{"compound": "gas-phase reaction GaMe2(OiPr) + NH3 → GaMe(NH2)(OiPr) + CH4", "method": "r²SCAN-D4//PBE0-D3(BJ)", "remark": "not checked against measurements", "reaction enthalpy at 298 K [kJ/mol]": -51.9}
{"compound": "amorphous HfO₂ at zero adsorbate coverage", "system": "reaction Hf* + Hacnac(g) → Hf(acnac)* + H* (on O) (acnac = 4-iminopent-2-en-2-olate) at a top Hf atom (originally bonded to 5 O), 1.19 nm² cell", "method": "r²SCAN+rVV10", "remark": "not checked against measurements; one patch of a glass that a learned potential made", "reaction energy of the ligand's uptake [eV]": -3.05}
{"compound": "gas-phase reaction MeCpH → cyclo[C(CH2)CH2CHCHCH] + H", "system": "MeCpH: 1-methylcyclopentadiene", "method": "optB88-vdW//PBE0-D3(BJ)", "remark": "not checked against measurements", "reaction enthalpy at 298 K [kJ/mol]": 326.2}
{"compound": "alpha-quartz SiO₂", "system": "interstitial aluminum diffusion, path: the lowest for long-range travel along one line, charge +3", "method": "GGA-PBEsol", "remark": "not checked against measurements", "migration barrier [eV]": 0.09}
{"compound": "Gd:ZrO₂ in the antipolar Pbca phase, 6.25 cation% Gd, with compensating V_O on 1.56% of O sites", "system": "clamped to the polar phase's (111) plane at -1% biaxial strain, in its own lowest orientation, one quasi-random Zr30Gd2O63 cell", "method": "LDA", "remark": "not checked against measurements", "energy relative to the polar Pca21 film [meV per formula unit]": -6.6}
{"compound": "am-InGaZnO₄", "system": "O atom (bonded to 2 In, 1 Ga and 1 Zn; to 1 In, 1 Ga and 2 Zn without the defect; 2.81 Å from the defect) at interstitial H (charge -1; as H on metal; nearest metals In at 1.9 Å, In at 1.9 Å, Ga at 2.8 Å, Ga at 2.8 Å and Zn at 3.2 Å)", "method": "r²SCAN", "remark": "such values missed their lab check; a learned potential made the glass; usually not the lowest form at this charge; includes a lasting rearrangement of the glass; the sign means little, as η is near 1", "quadrupole coupling C_Q of ¹⁷O [MHz]": -1.50, "field-gradient asymmetry η": 0.97}
{"compound": "O vacancy in an W(110)–a-HfO₂–W(110) sandwich containing 6.2 surplus O atoms per nm²", "system": "5.7 Å from the electrode's outer plane at interface 1, in the amorphous HfO2, at a site bonded to 4 Hf, 8.8×10¹³ per cm²", "method": "HSE", "remark": "one site in one model; includes another atom's leaving its site; includes a wider rearrangement of the stack; not checked against measurements", "formation energy at the electrode's Fermi level (against O2 molecules) [eV]": 4.07, "scavenging energy to move this site's O into the electrode (negative if favourable) (between the electrode's inner atoms) [eV]": 4.65, "energy to move this site's O to the nearer interface (negative if favourable) [eV]": 0.33}
{"compound": "gaseous C8H24N4O4Si (SMILES CN(C)O[Si](ON(C)C)(ON(C)C)ON(C)C)", "system": "from the crystal with space group P21/c, 4 formula units per primitive cell", "method": "rev-vdW-DF2", "dipole moment [D]": 1.57, "mean Si-O bond length [Å]": 1.661}
{"compound": "gaseous FeCl3⁺", "system": "quintet, cation of: iron trichloride", "method": "ωB97X-D3(BJ)", "remark": "a ground state's spin is unsure", "harmonic wavenumber (mode 1 of 6 in ascending order) [cm-1]": 21, "harmonic wavenumber (mode 2 of 6 in ascending order) [cm-1]": 71, "harmonic wavenumber (mode 3 of 6 in ascending order) [cm-1]": 129, "harmonic wavenumber (mode 4 of 6 in ascending order) [cm-1]": 297, "harmonic wavenumber (mode 5 of 6 in ascending order) [cm-1]": 364, "harmonic wavenumber (mode 6 of 6 in ascending order) [cm-1]": 548}
{"compound": "the aqueous cleavage of the Si-H bond of SiH2(SiH3)-H (a cluster model of silicon) by F⁻", "system": "3 further explicit waters, etchant at 1 mol/L, associative path", "method": "ωB97M-V/SMD//B3LYP-D4", "remark": "this method missed its lab check; the change with temperature is unreliable", "Gibbs energy barrier at 80 °C (largest rise from the reactants or any minimum reached first) [kJ/mol]": 123.6, "log10 of the Eyring rate per bond in s⁻¹ (80 °C, 1 mol/L of etchant)": -5.4}
{"compound": "zinc blende Si₀.₅Ge₀.₅", "system": "platinum substituting for silicon (PtSi), an ordered alloy, net spin 2 μB at charge 0 and 1 μB at charge -1", "method": "HSE", "remark": "the same atoms are lower as another defect; the spin is unsure", "transition level above valence band (0/-1) [eV]": 0.66, "transition level below conduction band (0/-1) [eV]": 0.43}
{"compound": "bare (100) facet of NiO", "system": "reaction Ni* + Hacnac(g) → Ni(acnac)* + H* (on O) (acnac = 4-iminopent-2-en-2-olate) at a top Ni atom (originally bonded to 5 O), 1.38 nm² cell", "method": "rev-vdW-DF2//r²SCAN+rVV10", "remark": "not checked against measurements", "reaction energy of the ligand's uptake [eV]": -0.93}
{"compound": "bare α-Al2O3(0001)", "system": "ordered monolayer of the thiol C6H5F9S (R-SH → RS* + H*, R = 1H,1H,2H,2H-perfluorohexyl, H* on a surface anion), 2.56 molecules per nm², 1 per cell", "method": "BEEF-vdW on rev-vdW-DF2 geometries", "remark": "not checked against measurements", "reaction energy per molecule (from the uncoated surface and the gas, negative if favourable) [eV]": -1.89}
{"compound": "wz-AlN with Hf and compensating vacancies on 6.25% and 2.08% of the cation lattice sites, respectively", "system": "stress-free, one quasi-random Al44Hf3N48 cell", "method": "GGA-PBEsol", "remark": "the same calculation in r2SCAN+rVV10 missed its lab check", "optical permittivity perpendicular to c": 4.78, "optical permittivity along c": 5.02}
{"compound": "3C-SiC", "system": "iron substituting for silicon (FeSi)", "method": "r²SCAN with HSE06 band edges", "remark": "this method missed its lab check on levels", "zero phonon line (electron capture at charge +1) [eV]": 1.22, "relaxation energy (electron capture at charge +1) [eV]": 0.24, "mean phonon energy (electron capture at charge +1) [meV]": 83, "lower bound on the Huang Rhys factor (electron capture at charge +1)": 2.9, "classical barrier to nonradiative capture (electron capture at charge +1) [eV]": 1.01, "emission width at 300 K (electron capture at charge +1) [eV]": 0.34}
{"compound": "W", "space_group": "Im-3m", "system": "in hydrostatic tension", "method": "RPBE", "remark": "past the first instability in r2SCAN", "hydrostatic tensile stress (at 12% mean linear strain) [GPa]": 47.4, "hydrostatic tensile stress (at 14% mean linear strain) [GPa]": 48.5, "hydrostatic tensile stress (at 16% mean linear strain) [GPa]": 48.6, "hydrostatic tensile stress (at 18% mean linear strain) [GPa]": 48.0, "hydrostatic tensile stress (at 20% mean linear strain) [GPa]": 46.8}
{"compound": "SiClOC(CH3)(CHC(CH3)(O)) adsorbed on Si-terminated MnP-type RhSi(011) (axes b < a < c)", "method": "rev-vdW-DF2", "Si-Cl bond length within the adsorbate [Å]": 2.10}
{"compound": "the gas-phase dissociative electron attachment e⁻ + TiOBr2 → TiBr2⁻ + O", "method": "r²SCAN-D4//ωB97X-D3(BJ)", "remark": "not checked against measurements; a ground state's spin is unsure", "thermochemical threshold energy at 0 K [eV]": 5.29}
{"compound": "gaseous AsH(tBu)⁺", "system": "singlet, rearranged, cation of: (tert-butyl)hydridoarsenic", "method": "ωB97X-D3(BJ)", "zero-point energy [eV]": 3.514}
{"compound": "polar orthorhombic (Pca21) ZrO₂ with Y on 6.25% of the cation sites and compensating vacancies on 1.56% of the O sites", "system": "(111) film at -2% biaxial strain, one quasi-random Zr30Y2O63 cell, uniform polarization reversal with the polar and spacer layers swapping roles", "method": "HSE06 on r²SCAN+rVV10 geometries", "remark": "not checked against measurements", "switching barrier [meV per formula unit]": 29.9}
{"compound": "free-standing (110) film of 10 cation layers cut from zinc blende (F-43m) GaN", "system": "indexed on a 4.5 × 4.5 × 4.5 Å cell, bare", "method": "r²SCAN on r²SCAN+rVV10 geometries", "remark": "not checked against measurements", "surface energy (mean of both faces) [J/m²]": 2.0, "energy relative to the bulk wurtzite (P63mc) phase [meV per cation]": 376.6, "energy of the crystal that it was cut from relative to the bulk wurtzite (P63mc) phase [meV per cation]": 13.8, "magnitude of the difference between its faces' vacuum levels [eV]": 0.00}
{"compound": "a single Cu adatom on two layers of pseudomorphic Re on Ru(0001)", "method": "transition-state theory on RPBE with r²SCAN+rVV10's prefactor", "remark": "not checked against measurements; the added element's arrangement is assumed; only a scale, as the barrier is under 3 kT", "rate per path of hopping in the easiest direction (250 °C) [s⁻¹]": 1.2e+11, "rate per path of hopping in the easiest direction (400 °C) [s⁻¹]": 2.2e+11}
{"compound": "orthorhombic LuPt₂Si", "space_group": "Pnma", "system": "r2SCAN structure, axes c < b < a", "method": "HSE06 + Boltzmann transport with a constant mean free path", "remark": "the same calculation in r2SCAN missed its lab check", "ordinary weak-field Hall coefficient at 295 K (negative if electron-like) (field along a) [×10⁻¹⁰ m³/C]": -3.06, "ordinary weak-field Hall coefficient at 295 K (negative if electron-like) (field along b) [×10⁻¹⁰ m³/C]": -7.30, "ordinary weak-field Hall coefficient at 295 K (negative if electron-like) (field along c) [×10⁻¹⁰ m³/C]": -2.69, "ordinary weak-field Hall coefficient at 295 K (negative if electron-like) (averaged over directions) [×10⁻¹⁰ m³/C]": -4.35}
{"compound": "Sn on Ga's site with added F near the interface of amorphous Al2O3 on amorphous InGaZnO4", "system": "2.5 Å into the amorphous InGaZnO4 from interface 1", "method": "r²SCAN", "remark": "one site in one model; includes a wider rearrangement of the stack; not checked against measurements", "binding energy (positive if bound) relative to a free F atom (Fermi level at the VBM of amorphous InGaZnO4) [eV]": 2.60, "binding energy (positive if bound) relative to a free F atom (Fermi level at mid-gap of amorphous InGaZnO4) [eV]": 3.35, "binding energy (positive if bound) relative to a free F atom (Fermi level at the CBM of amorphous InGaZnO4) [eV]": 4.11}
{"compound": "the aqueous equilibrium [ZnF(H2O)5]⁺ + F⁻ ⇌ [ZnF2(H2O)4] + H2O", "method": "DLPNO-CCSD(T)/CBS//B3LYP-D4 plus ωB97M-V/SMD solvation with no outer waters", "remark": "the same calculation in ωB97M-V/SMD missed its lab check; the method's mean absolute error on like measurements is 9.5 log units", "log10 of the binding constant at 25 °C": 12.7}
{"compound": "NH adlayer on the Al/Ir-terminated IrAl(110) surface", "system": "1.02 nm² cell", "method": "RPBE//rev-vdW-DF2", "remark": "not checked against measurements", "mean formation energy per adsorbate (1.0 per nm², against NH3(g) and H2(g)) [eV]": 0.40, "mean formation energy per adsorbate (3.9 per nm², against NH3(g) and H2(g)) [eV]": 0.42, "mean formation energy per adsorbate (5.9 per nm², against NH3(g) and H2(g)) [eV]": 0.39, "mean formation energy per adsorbate (7.8 per nm², against NH3(g) and H2(g)) [eV]": 0.43}
{"compound": "aqueous reaction between the F⁻ anion and Si(OH)₃-CH₂SiH₃ (a cluster analogue of SiC or SiCO) that breaks the Si–C linkage", "system": "2 further explicit waters, etchant at 1 mol/L, associative path", "method": "PBE0-D3(BJ)/SMD//B3LYP-D4", "remark": "this method missed its lab check; the change with temperature is unreliable", "log10 of the Eyring rate per bond in s⁻¹ (80 °C, 1 mol/L of etchant)": -5.9}
{"compound": "gaseous ZrOI2", "system": "name: diiodooxozirconium", "method": "PBE0-D3(BJ)//ωB97X-D3(BJ)", "remark": "not checked against measurements; probably a little low, as the bonds to iodine come out too short", "vertical electron affinity [eV]": 2.09, "anion vertical detachment energy [eV]": 2.34}
{"compound": "the reaction Al(CH2CHCH2)Cl* → Al(CH2CHCH2)* + Cl* on Al/Co-terminated CoAl(110)", "method": "rev-vdW-DF2", "Al-Cl distance in the transition state (breaking bond) [Å]": 2.35, "magnitude of the transition state's imaginary frequency (rigid slab) [cm-1]": 39, "net Bader charge on the adsorbate in the transition state [e]": -0.10, "zero-point correction to the forward barrier [eV]": -0.06}
{"compound": "Si-Ge bond oxidation in SiGe (modeled as a Si(GeH₃)(OH)₂-GeH₃ cluster) by peracetic acid (PAA) in aqueous solution", "system": "3 further explicit waters, etchant at 1 mol/L, multistep oxidation", "method": "r²SCAN-D4/SMD//B3LYP-D4", "remark": "this method missed its lab check", "Gibbs energy of the reactant complex relative to the separated reactants (25 °C) [kJ/mol]": 11.3, "Gibbs energy of the first transition state relative to the separated reactants (Si-O forms and 2 H transfers, 25 °C) [kJ/mol]": 55.9, "Gibbs energy of the intermediate relative to the separated reactants (adduct, 25 °C) [kJ/mol]": 51.0, "Gibbs energy of the second transition state relative to the separated reactants (Ge-O forms, Si-Ge breaks and O-O breaks, 25 °C) [kJ/mol]": 36.1, "Gibbs energy of the product complex relative to the separated reactants (25 °C) [kJ/mol]": -447.3}
{"compound": "BH3 adsorbed on bare anatase TiO2(101)", "system": "coverage 0.86 per nm², intact", "method": "ωB97M-V//r²SCAN+rVV10", "remark": "not checked against measurements; counts from the monomer, though the vapour can be largely dimers", "adsorption energy (negative if bound) [eV]": -1.42}
{"compound": "Re monomer on Re(0001)", "method": "r²SCAN+rVV10", "distance to the nearest Re atom (at its lowest site) [Å]": 2.39, "height above the clean surface's outermost atom (at its lowest site) [Å]": 1.84, "Bader charge (at its lowest site) [e]": -0.18, "magnitude of its Hirshfeld spin moment (at its lowest site) [μB]": 0.00, "energy in the hcp hollow less that in the fcc hollow [eV]": -0.375}